According to PBE, Ba2O6PbSn (Fm-3m) has a density of 7.415 g/cm³, a mean distance to the nearest neighbour of 2.283 Å, a lattice constant a of 8.545 Å and a mean distance from the Pb site to its 6 nearest neighbours of 2.187 Å.
According to PBE, Ba2ScNbO6 (P4/mmm) (+1% uniaxial strain along [110]) has a volume of 14.4 Å³ per atom.
According to r2SCAN, O5TaV (Cmcm) (using the TaNbO5 cell parameters) has a mean distance to the nearest neighbour of 1.884 Å and a mean distance from the V site to its 5 nearest neighbours of 1.865 Å.
According to revPBE, ordered Ga0.75Al0.25Sb (Cc) (remark: doubtful: it includes the strain energy of another functional's geometry) has an energy of formation of -0.16 eV per atom.
At the PET-OMAD-S (machine-learned potential) level, ordered Ca0.5Sr0.5ZrO3 (P4/mmm) shows a volume of 13.9 Å³ per atom.
According to PBE, BGa2In3N6 (P3m1) has a lattice constant a of 3.321 Å, a lattice constant c of 16.30 Å, a density of 6.175 g/cm³, a mean distance to the nearest neighbour of 1.929 Å, a shortest distance from B to its first shell of neighbours of 1.482 Å and a longest distance from B to its first shell of neighbours of 1.482 Å.
According to PET-OMat-S (machine-learned potential), CrGe2Hg2 (Imm2) has an energy of formation of 0.40 eV per atom.
At the PBE+D3(BJ) level, ordered In0.75Ga0.25Te0.5S0.5 (P3m1) ((0001) biaxial strain, ε = +1.5%) (remark: doubtful: the gap is so narrow that the bands may be inverted) shows a hole mass (harmonic mean over directions) of 0.190 m_e.
According to EAM (force field), FeNiPt (P3m1) ((0001) biaxial strain, ε = +1%) has a volume of 12.3 Å³ per atom.
At the PBEsol level, Nb3MoO8 (C222) shows a density of states within about 0.4 eV of the Fermi level of 0.170 states/eV per atom.
According to LDA (VWN), HfS2Se2W (P-6m2) (using the WMoS2Se2 cell parameters) has a density of states within about 0.2 eV of the Fermi level of 0.360 states/eV per atom.
At the rVV10 level, I2PSnY (P-6m2) (at 6 GPa) shows a volume of 34.4 Å³ per atom.